Computed values

| Compound | Space group | Theory | CBM effective mass [m_e] |
|---|---|---|---|
| hexagonal hafnium disulphide (HfS2) | P6_3/mmc | r2SCAN+rVV10 | 0.53 |